{"compound": "CeCo4B4-type YRh4B4", "method": "r2SCAN", "lattice parameter a [angstrom]": 5.309, "unit cell dimension c [angstrom]": 7.415, "experimental value": "a = 5.308, c = 7.403 Å (CeCo4B4 type)"}